Computed values

MgSiO3 [Pbca]
functional: r2SCAN
density: 3.21 g/cm³
energy above competing phases: -6 meV/atom
cohesive energy: 6.05 eV/atom
observed: density 3.21 g/cm³ (enstatite, theoretical density)

Cu2MgHfO4 [C2/m, No. 12]
functional: r²SCAN+U
density: 6.53 g/cm³
energy above competing phases: 46 meV/atom

nickel monosulfide (NiS) [P2_13, No. 198]
functional: r2SCAN
density: 4.95 g/cm³
energy above competing phases: 81 meV/atom
cohesive energy: 4.21 eV/atom
states at Fermi level: 0.70 per eV per atom
observed: NiS (phase not stated): density 5.3 g/cm³, cohesive energy 797 kJ/mol (heats of formation)

LiFe2GaRh2O8 [P2_12_12_1, No. 19]
functional: r²SCAN+U
density: 5.94 g/cm³
energy above competing phases: 7 meV/atom

NaLi2YP2 [P-3m1, No. 164]
functional: r²SCAN+rVV10
density: 2.98 g/cm³
energy above competing phases: 9 meV/atom
cohesive energy: 3.71 eV/atom

KMgBr3 [Cmcm, No. 63]
functional: r²SCAN+rVV10
density: 3.66 g/cm³
energy above competing phases: 14 meV/atom
cohesive energy: 3.26 eV/atom

LuCu3In2O6 [C2/m, No. 12]
functional: r²SCAN+U
density: 6.83 g/cm³
energy above competing phases: 33 meV/atom

Cu2MgNb2O8 [C2/m]
functional: r²SCAN+U
density: 5.12 g/cm³
energy above competing phases: 134 meV/atom

CuInAs2Se6 [P31c, No. 159]
functional: r2SCAN
density: 5.01 g/cm³
energy above competing phases: 87 meV/atom
cohesive energy: 2.93 eV/atom

CaAl2C2 [P6_3/mmc, No. 194]
functional: r2SCAN
density: 3.02 g/cm³
energy above competing phases: 29 meV/atom
cohesive energy: 5.23 eV/atom

indium(III) sulfide (In2S3) [P3_112, No. 151]
functional: r2SCAN
density: 4.67 g/cm³
energy above competing phases: 34 meV/atom
cohesive energy: 3.47 eV/atom
observed: In2S3 (I41/amd): cohesive energy 3.45 eV per atom (heats of formation); In2S3 (β, I41/amd): density 4.63 g/cm³ (300 K)

ZrGa2 [Cmmm, No. 65]
functional: r2SCAN
density: 7.21 g/cm³
energy above competing phases: 26 meV/atom
cohesive energy: 4.41 eV/atom
states at Fermi level: 0.31 per eV per atom